Computed values

compound & system & theory & remark & vibrational zero-point term in the activation Gibbs energy at T = 25 °C [kJ/mol] \\
\hline
aqueous cleavage of the Si-O bond of Si(OH)3-OAl(OH)3⁻ (a cluster model of a silicate of Al) by acid hydrolysis with H3O⁺ & 3 further explicit waters, etchant at 1 mol/L, associative path & ωB97M-V/SMD//B3LYP-D4 & this method missed its lab check; the metal has fewer neighbors than in many solids, so may react far more easily than its film; the metal may hold too few waters; forms with a further bridge, which can be much lower, were left out & -6.7 \\